Calculated properties

| Crystal | Case | Method | Remark | ¹¹⁵In NQCC (C_Q) [MHz] | Electric field gradient asymmetry parameter |
|---|---|---|---|---|---|
| amorphous phase of InGaZnO4 (3 K/ps quench) | In atom (bonded to 6 O at 2.09 to 2.31 Å), quenched structure 4, no defects | r2SCAN | such values missed their lab check, which had only other elements; a learned potential made the glass | 127 | 0.86 |